bcc tantalum
functional: the Boltzmann equation for a metal (on r²SCAN's electron-phonon coupling, with PBEsol's spin-orbit correction)
electron mean free path λ at 300 K (r2SCAN, with any SOC correction): 3.2 nm
electron-phonon resistivity ρe-ph at T = 300 K: 14.95 μΩ cm
r2SCAN resistivity of a square wire of width 8 nm at 300 K, including any spin-orbit correction: 20.6 μΩ cm
electron transport relaxation time τtr at 300 K (Drude model, r2SCAN, incl. any SOC correction): 4.3 fs
ratio of worst-direction to best-direction resistivity in r2SCAN, after any SOC correction: 1.00
ρph(300 K) along the best-conducting direction (r2SCAN, SOC-corrected where applicable): 14.95 μΩ cm
experiment: resistivity = 13.5 μΩ cm (298 K)

Be2RuNi in No. 225
functional: DFT (r2SCAN)
enthalpy of formation: -0.34 eV atom⁻¹